Computed values

one additional Cl atom incorporated in an amorphous Ta2N matrix, avg. across cells
functional: DFT (r2SCAN)
remark: not checked against measurements; the glass itself settled at a site, which makes this unsure; a saddle's energy may be too low, if the glass itself settled; a most stable site has a host atom moved to another place, and a lower one may have been missed; an unconverged hop may be higher; a cell of the glass isn't fully settled; a learned potential made the glass
zero-point correction to the activation energy of diffusion: 0.00 eV

one additional N atom incorporated in an amorphous Ta4N5 matrix, avg. across cells
functional: DFT (r2SCAN)
remark: not checked against measurements; the glass itself settled at a site, which makes this unsure; a most stable site has a host atom moved to another place, and a lower one may have been missed; an unconverged hop may be higher; exchange with the host's own atoms wasn't searched, and may be easier; a learned potential made the glass
zero-point correction to the activation energy of diffusion: -0.02 eV

one additional N atom incorporated in an amorphous TaN matrix, avg. across cells
functional: DFT (r2SCAN)
remark: not checked against measurements; the glass itself settled at a site, which makes this unsure; a most stable site has a host atom moved to another place, and a lower one may have been missed; exchange with the host's own atoms wasn't searched, and may be easier; a learned potential made the glass
zero-point correction to the activation energy of diffusion: -0.03 eV

an extra Cl atom in amorphous Ta36Si14N50, mean over cells
functional: DFT (r2SCAN)
remark: not checked against measurements; a most stable site has a host atom moved to another place, and a lower one may have been missed; the glass itself settled at a site, which makes this unsure; leaves out a cell with no converged saddle; a learned potential made the glass
zero-point correction to the activation energy of diffusion: 0.01 eV

an extra O atom in amorphous WN, mean over cells
functional: DFT (r2SCAN)
remark: not checked against measurements; the glass itself settled at a site, which makes this unsure; one hop may have a higher saddle; an unconverged hop may be higher; leaves out a cell with no converged saddle; a learned potential made the glass
zero-point correction to the activation energy of diffusion: -0.03 eV

one additional C atom incorporated in an amorphous WSi2 matrix, avg. across cells
functional: DFT (r2SCAN)
remark: not checked against measurements; a cell of the glass isn't fully settled; a learned potential made the glass
zero-point correction to the activation energy of diffusion: -0.04 eV